{"formula": "BaCa2MgSnSiO8", "sg": "P3", "xc": "optPBE-vdW", "remark": "doubtful: the cell and its end members may not have kept one structure", "enthalpy of mixing ΔH_mix from the P-3 end members BaCa2MgSi2O8 and BaCa2MgSn2O8 [meV atom⁻¹]": 29.19}